DFT results

formula & symmetry & case & theory & remark & surface energy per unit area [J/m2] \\
\hline
tetragonal Ni1 P1 Rh1(100) & P4/nmm & 6.9 Å slab & HSE06 & doubtful: it includes the strain energy of another functional's geometry & 1.92 \\